First-principles data

HfOsP in P-62m
functional: PBEsol, fully quasi-harmonic
mean linear thermal expansion at 300 K in the full quasi-harmonic approximation by PBEsol: 8.6 10⁻⁶/K

K2CdCl2F2 in I4/mmm
functional: an optimally tuned hybrid with spin-orbit coupling
calculated band gap: 8.02 eV

Nb3Al2C in P4_132
functional: r2SCAN
spin polarisation of the current, negative for the minority spin: 0.0 %
lowest plasma frequency of any direction: 2.13 eV
highest plasma frequency of any direction: 2.13 eV
resistivity times mean free path: 34.5 10⁻¹⁶ Ω m²
resistivity times mean free path, along the best axis: 34.5 10⁻¹⁶ Ω m²
resistivity times mean free path, along the worst axis: 34.5 10⁻¹⁶ Ω m²

NaCl-type HoAs
functional: PBEsol
rise of pressure for each kelvin at fixed volume and 300 K by PBEsol: 2.47 MPa/K

TlScO2 in R-3m
functional: r2SCAN+rVV10
remark: without LO-TO splitting
highest zone-center phonon frequency: 522 cm⁻¹

CdIn2Se4 in P3m1
functional: HSE06+D3
density: 5.83 g/cm³
energy above competing phases: 88 meV/atom
measured: CdIn2Se4 (tetragonal pseudocubic, P-42m): density = 5.54 g/cm³

Rb4RaSrAg2 in R3m
functional: r2SCAN+rVV10
volume: 62.9 Å³ per atom

LuCo2SiC in Cmcm
functional: r2SCAN+rVV10
net magnetic moment: 0.00 μB per atom